Within DFT (r2SCAN), the (213) face of anatase-type SnO2 is found to have a surface energy σ of 1.28 J/m².
Within DFT (r2SCAN), the (1-11) surface of LiBa4Ge2ON5 in P-1 is found to have a surface energy σ of 0.57 J/m².
Within DFT (r2SCAN), the (112) surface of Pd3Si2 in P21/m is found to have a surface energy σ of 1.31 J/m².
Within DFT (r2SCAN), the (01-11) face of trigonal YCuZnAsP in P3m1 is found to have a surface energy σ of 0.60 J/m².
The (110) surface of Ti2GeO6 in Pnnm was studied in DFT (r2SCAN), where its surface energy σ equals 1.13 J/m².
Within DFT (r2SCAN), the (010) face of orthorhombic Ta3Re in Immm is found to have a surface energy σ of 2.91 J/m².
Within r2SCAN+U, the (100) face of monoclinic Cu3Nb7O19 in C2 is found to have a surface energy σ of 0.64 J/m².
Within DFT (r2SCAN), the (101) surface of PbBrCl in Pnma is found to have a surface energy σ of 0.21 J/m².
Within r2SCAN+rVV10, the (10-14) face of rhombohedral (As2)(S6)2(As4O6)2 in R-3m is found to have a surface energy σ of 0.08 J/m².
The (11-22) face of hexagonal Li2Hg in P6222 was studied in DFT (r2SCAN), where its surface energy σ equals 0.62 J/m².
The (21-30) surface of SrNiH3 in P63/mmc (no spin) was studied in DFT (r2SCAN), where its surface energy σ equals 0.73 J/m².
Within DFT (r2SCAN), the (101) face of tetragonal Ag2BeSiS4 in I-4 is found to have a surface energy σ of 0.47 J/m².